Computed values

Task: estimate the LDA result for the Ti-Sn compound Ti5Sn (P-3m1, trigonal).
Answer: magnetic moment per atom 0.0 μB/atom